Computed values

Lu2Si2O7 (C2/m)
functional: SevenNet-l3i5 (machine-learned potential)
formation energy: -3.28 eV/atom

tetragonal Hg1 Mg1 S2 (I4̄2d)
functional: PBEsol
formation energy: -0.81 eV/atom